DD-r²SCAN run on diamond cubic Si (space group Fd-3m), Sn on Si's site next to interstitial Si, net spin 0 μB at charge +2 and 1 μB at charge +1 (remark: one charge is never the lowest (negative U)) finished: ΔQ (+2/+1) = 2.67 amu^½ Å, largest atomic displacement between the +2 and +1 charge states = 0.44 Å
rev-vdW-DF2//r²SCAN+rVV10 run on fluorinated α-Al2O3(0001), θ(F) = 15.3 nm⁻², reaction Al(CH3CN)2* + 3 F* → Al vacancy + AlF3(CH3CN)2(g) at a top Al atom (originally bonded to 3 O and 3 F), surface unit cell of 1.37 nm² (remark: not checked against measurements; a state may be metastable) finished: etch product desorption energy = 2.45 eV
r²SCAN+rVV10//rev-vdW-DF2 run on Ru(Me-amd)2(CO)2 adsorbed on Ru(10-15) precovered with 5.9 CO per nm², 1.69 nm² cell, Me-amd: N,N'-dimethylacetamidinate (remark: the same calculation in rev-vdW-DF2 missed its lab check on clean surfaces; an adsorbed state may be short-lived) finished: change in adsorbate binding energy from the clean surface (positive = weakened, negative = strengthened) = 0.25 eV
PBEsol on r²SCAN geometries run on AlN (space group P63mc), recoiling N atom, wurtzite structure, bonded to 4 Al, 192-atom cell at 0 K, kicked along [-1 0.57 0.43 0.55], 33° from pointing at a bonded neighbour, on a line that passes 1.0 Å from the Al atom 1.6 Å ahead, one trajectory after a recoil of 20.6 eV (remark: not checked against measurements) finished: excess energy of the relaxed damaged cell over the undamaged cell = 8.81 eV
HSE06 hybrid DFT run on SiO2 on Si0.75Ge0.25(001) strained to Si, Si dangling bond (backed by two Si and one Ge, a model of the Pb1 centre) near the interface, 1.0 Å into the Si0.75Ge0.25 from interface 1, total charge 0, reaction: Si-H + HF → Si-F + H2 (remark: one path at one site in one model; the products have a lower arrangement; not checked against measurements) finished: reverse activation energy = 1.51 eV
PBEsol ΔSCF on r²SCAN geometries run on baddeleyite-type hafnia, carbon-vacancy pair (C_O–V_O), charge 0, on the O site with 3 Hf at 2.04 to 2.14 Å and the O site with 4 Hf at 2.14 to 2.25 Å, atom: Hf with 5 O at 2.05 to 2.30 Å and 1 C at 2.08 Å, 2.1 Å from the defect (remark: such values missed their lab check, which had only other elements; the frozen core may make Hf's shifts 10 to 20% too large) finished: Hf 4f BE shift vs. pristine crystal = -0.95 eV
r²SCAN + Boltzmann transport with a constant relaxation time run on SrPtIn4 (space group Cmcm), r2SCAN structure, axes a < c < b (remark: this method missed its lab check on Hall coefficients for a constant mean free path; a component's sign depends on the scattering that is assumed) finished: weak-field ordinary Hall coefficient at 295 K with the magnetic field along the a axis = 1.07 ×10⁻¹⁰ m³/C, ordinary R_H at 295 K (H ∥ b, low-field limit, negative if electron-like) = 0.258 ×10⁻¹⁰ m³/C, initial slope dρ_H/dB of the ordinary Hall resistivity at 295 K for B ∥ c (negative if electron-like) = 2.40 ×10⁻¹⁰ m³/C, ordinary Hall effect (OHE) coefficient averaged over orientations at 295 K (weak field, negative for electrons) = 1.24 ×10⁻¹⁰ m³/C
r²SCAN on r²SCAN+rVV10 geometries run on hydroxylated (-111) face of monoclinic-phase ZrO2 bearing 4.5 bridging OH groups per square nanometer, surface Zr atom (bonded to 6 O, and to O of the adsorbate; 1.5 Å below the adsorbate-free surface's top heavy atom; one of 2 alike) beside intact adsorbed RuO4, areal coverage of 0.75 per square nanometer (remark: a bond of the surface opens) finished: ground-state q_Bader(Zr) = 2.66 e, Bader charge of Zr with the core hole (hole charge included) = 2.71 e, max–min spread in initial-state Zr 3d5/2 chemical shifts among like atoms = 0.15 eV